Computed values

interstitial C near the interface of SiO2 on Si(001) (model 2), 1.3 Å into the Si from interface 1, bonded to 3 Si at charge +1, bonded to 3 Si at charge -2 / DFT-r2SCAN (remark: one site in one model; shallow levels aren't counted) / q for all EF within the Si band gap: 0.00 e
amorphous In-Ga-O with In:Ga = 2:1, Ga atom (bonded to 5 O; 3.38 Å from the defect) at an O vacancy holding one H (charge +1; as H on metal; the missing O was bonded to 2 In and 2 Ga; nearest metals Ga at 1.8 Å, In at 2.2 Å, Ga at 2.3 Å, In at 2.4 Å and Ga at 3.4 Å) / HSE06 on r²SCAN geometries (remark: such values missed their lab check; a learned potential made the glass; the structure isn't a minimum in HSE06) / quadrupole interaction constant C_Q of the ⁷¹Ga nucleus: 8.6 MHz
gaseous Mo(NCMe)2, name: bis(acetonitrile)molybdenum / binary-encounter-Bethe (BEB) theory on Hartree-Fock orbitals with an ωB97M-V threshold (remark: not checked against measurements) / Maxwellian electron-impact ionization rate coefficient at Te = 2 eV: 7e-16 m³/s / Maxwellian electron-impact ionization rate coefficient at Te = 3 eV: 4.5e-15 m³/s / Maxwellian electron-impact ionization rate coefficient at Te = 5 eV: 2.5e-14 m³/s / Maxwellian electron-impact ionization rate coefficient at Te = 10 eV: 1.2e-13 m³/s
ZnO (zinc oxide), phosphorus substitutional on oxygen (P_O), total magnetic moment 1 μB for q = +4 and 0 μB for q = +3 / DFT-r2SCAN (remark: it has rearranged away from the named sites; one charge is never the lowest (negative U); the same atoms are lower as another defect; an unsure charge correction; one vibration describes it poorly; one charge would lose its carrier to a band; such barriers missed their lab check, and real ones can be far lower) / Marcus barrier height for electron trapping at the defect with charge +4: 0.05 eV / classical thermal barrier for hole capture from the 1D configuration-coordinate model, starting charge state +3: 0.36 eV / Marcus barrier for hole capture in charge state +3: 0.27 eV
Ge(100)-(2×1):H,OH with one of each on every dimer and all OH along the same edge of the row, Cl atom (bonded to Mo; one of 2 alike) of intact adsorbed MoO2Cl2, θ = 0.78 nm⁻² / PBEsol ΔSCF on r²SCAN+rVV10 geometries (remark: not checked against measurements; less sure, as electrons probably drifted into a level that the hole pulls down) / Cl 2p3/2 core-electron binding energy shift (ΔCEBE) relative to Cl bound to Mo in an isolated MoO2Cl2 molecule: -3.00 eV
Nb4N3 (I4/mmm), dissolved Ge, rich limits set by the pure elements or spontaneous vacancies, ignoring other compounds / optB86b-vdW on r²SCAN geometries (remark: not checked against measurements; this route is in doubt) / equilibrium activation energy for diffusion by the interstitial mechanism, relative to its most stable site (Nb-rich limit): 4.41 eV / equilibrium activation energy for diffusion by the interstitial mechanism, relative to its most stable site (N-rich limit): 6.42 eV
rutile tin dioxide, rhodium substitutional on tin (Rh_Sn), minimum-energy configuration at every charge state / DD-r²SCAN (remark: not checked against measurements) / ΔV_rel (q = +1, EF = EV): -5.8 Å^3 / relaxation volume (charge state +1, electron reservoir at the CBM): 2.8 Å^3
Al2SbAs (No. 115), barium substitutional on aluminum (Ba_Al), ordered alloy / r²SCAN+rVV10 / no. of unpaired electrons for defect charge +1: 0.0 / no. of unpaired electrons for defect charge 0: 1 / no. of unpaired electrons for defect charge -1: 0.0 / local magnetic moment on the Ba atom in charge state 0, within its PAW sphere: 0.03 μB
theta-aluminum oxide, nitrogen substitutional on oxygen adjacent to a fluorine substitutional on oxygen (N_O–F_O), charge -1, spin 1/2, on the O site with 3 Al at a mean 1.83 Å and the O site with 4 Al at a mean 1.93 Å, about C1 symmetry, nucleus: Al with 4 O at 1.78 to 1.85 Å, 2.6 Å from the atom with the most spin / PBEsol on HSE06 geometries (remark: this charge is never the stable one) / quadrupole coupling constant CQ(²⁷Al): 4.09 MHz / Voronoi spin population of the atom: 0.164 electrons
addition W((CH3)3CN)2(N(CH3)2)2(g) + N2H4(g) → W((CH3)3CNH)((CH3)3CN)(N(CH3)2)2(NH2NH)(g) / ωB97M-V//ωB97X-D3(BJ) (remark: not checked against measurements) / enthalpy of reaction at 298 K: -11.4 kJ mol⁻¹ / ΔrG(100 °C, 1 bar): 61.6 kJ mol⁻¹ / ΔrG(200 °C, 1 bar): 80.2 kJ mol⁻¹ / ΔrG(300 °C, 1 bar): 98.4 kJ mol⁻¹ / ΔrG(400 °C, 1 bar): 116.2 kJ mol⁻¹
the reaction 3 Hf(N(CH3)2)3Cp(g) + 4 (CH3)2NNH2(g) → Hf3N4(s) + 3 CpH(g) + 3 HN(CH3)2(g) + CH3NCH2(g) + 9/2 C2H4(g) + 9 HCN(g) + 15 H2(g) / optB88-vdW//rev-vdW-DF2 (remark: this method missed its lab check, putting depositions too far uphill) / electronic reaction energy ΔEr: 15.95 eV / reaction Gibbs energy at 200 °C with all gaseous species at partial pressures of 1 bar: -7.48 eV / reaction Gibbs energy at 300 °C with all gaseous species at partial pressures of 1 bar: -11.44 eV / reaction Gibbs energy at 400 °C with all gaseous species at partial pressures of 1 bar: -15.41 eV
O-deficient site (V_O) with added N close to the a-HfO2/a-SiO2 interface, z = 1.2 Å into amorphous HfO2, with z = 0 at interface 1 / HISS (remark: one site in one model; a nearby site is lower; a lower state of another sort isn't counted; a lower structure may be missing; not checked against measurements) / energy gain on capture of a free N atom (positive if bound), Fermi level at the centre of the a-HfO2 gap: 4.09 eV
rhombohedral LAO (No. 167), vanadium substitutional on aluminum, total magnetic moment 0 μB for q = +2 and 1 μB for q = +1 / HSE06 + one-dimensional multiphonon theory (remark: the carrier changes its orbital on the way; depends on where the coupling is taken; such values missed their lab check badly, and real capture can be far faster) / hole-capture cross section of the +1 charge state at 300 K, direct multiphonon process: 1.1e-20 cm² / hole-capture cross section of the +1 charge state at 150 K, direct multiphonon process: 2.2e-21 cm² / hole-capture cross section of the +1 charge state at 450 K, direct multiphonon process: 3e-20 cm² / hole capture coefficient Cp at 300 K by direct multiphonon capture, initial charge state +1: 7.7e-14 cm³/s / thermal activation energy of σp near 300 K, hole capture by the defect in charge state +1: 0.06 eV
2H-MoS2 (space group P63/mmc) with Si replacing 2.08% of the S atoms (7.7×10²⁰ cm⁻³), layered bulk, neutral dopants in a periodic supercell, undoped r2SCAN+rVV10 lattice parameters, without SOC / r²SCAN on r²SCAN+rVV10 geometries (remark: not checked against measurements) / separation of the K conduction valley above the conduction band edge in the pristine host: 0.064 eV / change in the K-point conduction valley energy measured from the band edge due to doping: 0.026 eV
4H-silicon carbide (No. 186), titanium substitutional on silicon adjacent to a sulfur substitutional on carbon (Ti_Si–S_C), 4H polytype, charge +1, spin 1/2, on the quasi-cubic site of C and the quasi-cubic site of Si, about Cs symmetry, nucleus: Si with 3 C at 1.84 to 1.85 Å and 1 S at 2.17 Å, 3.78 Å from the atom with the most spin, mean of 2 alike / PBEsol on HSE06 geometries (remark: not fully relaxed; the isotropic part lacks core polarization) / isotropic hyperfine constant a(²⁹Si): -21.0 MHz / ²⁹Si anisotropic hyperfine parameter b (with A∥ = a + 2b): -1.66 MHz
ZrSiO4 (zirconium silicate) (No. 141), yttrium substitutional on zirconium adjacent to a fluorine substitutional on oxygen (Y_Zr–F_O), minimum-energy configuration at every charge state / DFT-HSE06 (remark: not checked against measurements) / Ω_rel at q = 0: 8.3 Å^3 / slope of the defect formation energy versus biaxial strain in the (001) plane (tensile positive) for charge state 0: -134 meV/% / minimum ∂E_form/∂ε over orientations, uniaxial tension along [100] with lateral relaxation, charge state 0: -80 meV/% / strain derivative of the defect formation energy for uniaxial stress along [100] (tensile strain positive), charge state 0, maximum over defect orientations: -49 meV/%
elementary reaction cyclo[C(CH2CH3)(SiCl3)CHCHCHCH]_ads → cyclo[C(CH2CH3)(SiCl2)CHCHCHCH]_ads + Cl_ads over Ni/Si-terminated NiSi(010) (axis setting b < a < c) / harmonic transition-state theory on optB88-vdW//rev-vdW-DF2 (remark: the same calculation in rev-vdW-DF2 missed its lab check on barriers) / log10(k1/s⁻¹), forward step, T = 200 °C: -1.1 / log10(k1/s⁻¹), forward step, T = 300 °C: 1.4 / log10(k1/s⁻¹), forward step, T = 400 °C: 3.2 / log10 of the reverse reaction rate per site in s⁻¹ at unit coverages and 300 °C: -9.2 / common logarithm of the reaction probability per molecule striking the surface from the gas at 300 °C: -0.6
α-cristobalite SiO2(101) with 4.9 single silanols per nm², O atom (in C4H10AlO3; bonded to O and C; accepting an H bond from O) of the adsorbed product of the step O-AlEt2* + O3 → O-AlEt(CH2CH2-OOOH)* (earlier: AlEt3 monomer binds at O-H and loses Et as C2H6), coverage 0.61 per nm² / HSE06 ΔSCF on r²SCAN+rVV10 geometries (remark: not checked against measurements; the product may have lower forms; less sure, as electrons probably drifted into a level that the hole pulls down) / O 1s BE shift (reference: O attached to O in O3 vapor): -2.76 eV
amorphous In-Ga-Zn-O (In:Ga:Zn = 1:3:2), O atom (bonded to 3 Ga; 3.57 Å from the defect) at an O vacancy (charge 0; the missing O was bonded to 2 Ga and 1 Zn; nearest metals Ga at 1.7 Å, Ga at 1.7 Å, Zn at 2.8 Å, Ga at 3.2 Å and Ga at 3.3 Å) / LAK on r²SCAN geometries (remark: such values missed their lab check; a learned potential made the glass) / ¹⁷O quadrupolar coupling constant C_Q: 5.91 MHz
gas-phase conversion of AlH(CH3)2 to AlH(CH3)(PH2) via protonolysis by PH3 with release of CH4 / ωB97M-V//ωB97X-D3(BJ) (remark: this method missed its lab check on activation energies) / activation enthalpy ΔH‡ at 298 K for the singlet pathway from isolated reactants: 92.5 kJ mol⁻¹
Co substituting for Al at the Σ5 (210)[001] symmetric tilt grain boundary in CsCl-type RuAl, 2.51 solute atoms per nm² / DFT-r2SCAN (remark: the functionals differ on the solute's moment) / Co solute magnetic moment: 2.09 μB
(0001) face of bare cobalt, ordered monolayer of the phosphonic acid C7H9O3P (R-PO(OH)2 → RPO3H* + ½ H2, R = benzyl) / r²SCAN+rVV10 on rev-vdW-DF2 geometries (remark: not checked against measurements; a small difference, which magnifies errors) / reaction energy ΔEr per molecule inserted into the monolayer (from 3.17 to 3.81 molecules/nm², negative if downhill): -2.5 eV / reaction energy ΔEr per molecule inserted into the monolayer (from 3.81 to 4.76 molecules/nm², negative if downhill): -2.6 eV
O-covered Nb(110) at a coverage of 26.1 O atoms/nm², starting from the clean surface, reaction O(g) → O(surface), 0.92 nm² supercell / rev-vdW-DF2//r²SCAN+rVV10 (remark: r2SCAN+rVV10 missed its lab check; a rebuilt layer, which a real surface needn't reach) / average reaction energy from zero to this coverage: -7.51 eV
clean (110) surface of tantalum, C atom (in C8H10O2Ru; bonded to 3 C and Ru; one of 2 alike) of the adsorbed product of the step Ru(dmbd)(CO)3 → Ru(dmbd)(CO)2* + CO* (dmbd = 2,3-dimethylbutadiene), θ = 0.81 nm⁻² / r²SCAN on r²SCAN+rVV10 geometries (remark: the product may have lower forms) / ground-state Bader charge of C: -0.11 e